Calculated properties

When the (10-10) surface of LaAuS2 (space group R-3m) (7.7 Å film) is calculated with N12-SX, the electron affinity χ is 3.83 eV.